Crystal & Case & Theory & Remark & Result \\
\hline
bond-breaking step that turns adsorbed CH$_{2}$NH$_{2}$ into adsorbed CH$_{2}$NH plus hydrogen adatom on Al/Ir-terminated IrAl(110) & - & RPBE//rev-vdW-DF2 & not checked against measurements & reaction energy E$_{rxn}$, non-interacting separate adsorbates -0.05 eV \\
amorphous In-Ga-O with In:Ga = 1:1 & In atom (neighbours O at 2.07, 2.10, 2.12 and 2.17 Å; nearest metal Ga at 2.99 Å; 2.06 Å from the defect) with the most spin in its sphere at an O vacancy (charge +1; the missing O was bonded to 3 In and 1 Ga; nearest metals In at 2.1 Å, In at 2.2 Å, In at 2.5 Å, Ga at 3.2 Å and Ga at 3.2 Å) & HSE06 on r²SCAN geometries & a learned potential made the glass; this form is never the stable one in HSE06 & local s spin magnetization inside the PAW sphere 0.079 electrons; p component of the local spin magnetization in the PAW sphere 0.058 electrons; on-site d spin population (PAW sphere) 0.008 electrons \\
PH$_{3}$_ad → PH$_{2}$_ad + H_ad on PtSi (011) (Si-terminated, axes b < a < c) & - & harmonic transition-state theory on r²SCAN+rVV10//rev-vdW-DF2 & the same calculation in rev-vdW-DF2 missed its lab check on barriers & log10 of the rate constant of the forward reaction in s⁻¹ at 200 °C 9.6; log10 of the rate constant of the forward reaction in s⁻¹ at 300 °C 10.1; log10 of the rate constant of the forward reaction in s⁻¹ at 400 °C 10.5; log10 of the site-normalized backward rate constant in s⁻¹ at unit coverages, 300 °C 1.0; log₁₀ of the surface reaction probability per collision from the gas phase at 300 °C 0.0 \\
bare Mo(110) & reaction C2H5S* → C2H5* + S* at a full inhibitor layer of ethanethiol (bound by EtSH → C2H5S* + ½ H2; 5.9 per nm²), 1.54 nm² cell & r²SCAN+rVV10 & this method missed its lab check on layers' densities and losses; the products may lie far above their lowest places & ΔE$_{r}$ (products adsorbed on the surface) 0.12 eV \\
aqueous [Ga(NH3)4(H2O)2]³⁺ & octahedral, singlet & ωB97M-V/SMD//B3LYP-D4 with no outer waters & - & E(HOMO) -12.069 eV; lowest virtual orbital energy ε$_{L}$ (possibly a diffuse state) 0.204 eV; solvation free energy (continuum model) -1860.0 kJ mol⁻¹; dipole moment in the center-of-mass frame 0.04 D \\
SiO$_{2}$(101) (α-cristobalite, single SiOH: 4.9 nm⁻²) & N atom (in C6H19HfN4; bonded to 2 H and N, and to Si of the surface) of the adsorbed product of the step O-Hf(NEtMe)3* + N2H4 → O-Hf(NEtMe)2(NHNH2)* + HNEtMe (earlier: Hf(NEtMe)4 binds at O-H and loses NEtMe as HNEtMe), 0.61 nm⁻² coverage & r²SCAN+rVV10 & the product may have lower forms & internuclear distance of the nitrogen-hydrogen bond 1.02 Å; N-N bond distance 1.44 Å; bond length between adsorbate N and surface Si 2.10 Å; height above the topmost non-hydrogen atom of the adsorbate-free surface 0.5 Å \\
CCCCC* → CCCC* + C* on Si-terminated tetragonal MoSi$_{2}$(112) & - & harmonic transition-state theory on r²SCAN+rVV10//rev-vdW-DF2 & the same calculation in rev-vdW-DF2 missed its lab check on barriers; the surface itself rearranges & log10 of the rate constant of the forward reaction in s⁻¹ at 200 °C -7.5; log10 of the rate constant of the forward reaction in s⁻¹ at 300 °C -3.8; log10 of the rate constant of the forward reaction in s⁻¹ at 400 °C -1.2; log10 of the site-normalized backward rate constant in s⁻¹ at unit coverages, 300 °C 4.4 \\
Ca-Ti co-doped wurtzite Al$_{0.67}$Sc$_{0.33}$N with 2.08% Ca and 2.08% Ti on the cation sites & unstressed, disorder represented by a single Al$_{30}$Sc$_{16}$TiCaN$_{48}$ quasirandom cell & r²SCAN & the same calculation in r2SCAN+rVV10 missed its lab check & in-plane optical dielectric constant (perpendicular to c) 5.06; ε$_{∞}$,∥ 5.31 \\
pristine Cu(111) & ordered monolayer of the sulfonic acid C12H26O3S (R-SO3H → RSO3* + ½ H2, R = dodecyl), coverage 5.21 molecules nm⁻², 2 per surface cell & optB88-vdW on rev-vdW-DF2 geometries & this kind of calculation missed its lab check; such changes were mostly too negative; noisy by about 0.05 eV & work function shift ΔΦ on coating -0.45 eV \\
(CH3)2NNH2 adsorbate on an ε-TaN(10-11) slab with N termination & - & optB88-vdW//rev-vdW-DF2 & the same calculation in rev-vdW-DF2 missed its lab check & surface binding energy of the adsorbate, E$_{b}$ (negative if bound) -2.14 eV; formation energy taking CH$_{4}$(g), NH$_{3}$(g) and H$_{2}$(g) as reference states 1.24 eV \\
clean p(2×2)-reconstructed Ge(100) surface with asymmetric (buckled) dimers after uptake of 4.7 H atoms/nm² & removal of one surface atom as GeH4(g), surface area of 1.28 nm² per cell & HSE06//r²SCAN+rVV10 & not checked against measurements; an upper bound & removal energy at the easiest site found, with any ligands taken from the surface 4.19 eV \\
gas-phase reaction TiCl4(PMe3) → TiCl4 + PMe3 & - & CCSD(T)//PBE0-D3(BJ) & not checked against measurements & enthalpy of bond dissociation at 298 K 80.0 kJ mol⁻¹ \\
a-In–Ga–Zn–O with cation ratio In:Ga:Zn = 10:1:1 & In atom (bonded to 5 O; to 6 O without the defect; 2.36 Å from the defect) at an O vacancy holding one H (charge +1; as H on metal; the missing O was bonded to 3 In; nearest metals In at 2.1 Å, In at 2.3 Å, In at 2.4 Å, In at 2.9 Å and Zn at 3.2 Å) & LAK on r²SCAN geometries & such values missed their lab check, which had only other elements; a learned potential made the glass & ¹¹⁵In nuclear quadrupole coupling constant (C_Q) -211 MHz \\
antipolar orthorhombic Pbca HfO$_{2}$ & in-plane lattice fixed to the polar phase's (001) plane at +2% biaxial strain, most stable orientation of this phase & r²SCAN+rVV10 & - & mean Bader charge on Hf atoms 2.73 e; mean Bader charge on O atoms -1.37 e \\
amorphous Al2O3 with 7.2 OH per nm² & tetrakis(dimethylamido)hafnium adsorbed on a full inhibitor layer of butylphosphonic acid (bound by BuPO3H2 + OH* → PC4H10O3* + H2O; 5.4 per nm²), less one molecule per cell,, 1.11 nm² cell, gas at 10 Pa & transition-state theory on HSE06-D3(BJ)//r²SCAN+rVV10 & not checked against measurements; one patch of a glass that a learned potential made; the reference layer relaxed to a lower form; the slab has a lower form; with estimated vibrations & log10 of the equilibrium fractional coverage by the intact molecule at 250 °C, ignoring reactions -7.6 \\
gaseous Si(allyl)Cl3 & name: (allyl)trichlorosilane & binary-encounter-Bethe (BEB) theory on Hartree-Fock orbitals with an ωB97M-V threshold & not checked against measurements & total cross section for ionization by electron impact at 10 eV 0.0396 Å²; total cross section for ionization by electron impact at 12 eV 0.352 Å²; total cross section for ionization by electron impact at 15 eV 1.81 Å²; total cross section for ionization by electron impact at 20 eV 6.00 Å²; total cross section for ionization by electron impact at 30 eV 12.1 Å²; total cross section for ionization by electron impact at 50 eV 17.3 Å² \\